Calculated properties

| Formula | Space group | Case | Theory | Result |
|---|---|---|---|---|
| Sn | P6$_3$/mmc, no. 194 | - | TPSS | density of states within about 0.4 eV of the Fermi level 0.092 states/eV per atom |
| Au$_2$In$_3$Sn | R3m, no. 160 | neutral Au antisite on the In site (site 1 of 3), 24-atom supercell | DFT-PBEsol | density of states within about 0.4 eV of the Fermi level 0.340 states/eV per atom |
| TiTaSi$_4$ | P2$_1$/m, no. 11 | - | DFT (LDA) | density of states within about 0.4 eV of the Fermi level 0.416 states/eV per atom |
| Ga2NAs | P3m1 | - | vdW-DF2 | density of states within about 0.4 eV of the Fermi level 0.105 states/eV per atom |
| ZnCdNi4O8 | F-43m | - | DFT-PBEsol | density of states within about 0.4 eV of the Fermi level 0.548 states/eV per atom; spin polarisation near the Fermi level 71.52 %; largest spin moment on one atom 0.724 μB |
| ZrTa$_5$C$_6$ | P$\bar{3}$m1, no. 164 | Se on the C site (site 1 of 3), sublattice concentration 1/24 | DFT (r2SCAN) | density of states within about 0.4 eV of the Fermi level 0.259 states/eV per atom |
| Ge$_5$Sn | P3m1, no. 156 | - | PW91 | density of states within about 0.4 eV of the Fermi level 0.078 states/eV per atom |
| 1T-PtTe$_2$ | - | P on the Te site, sublattice concentration 1/18 | DFT-PBEsol | density of states within about 0.4 eV of the Fermi level 0.353 states/eV per atom |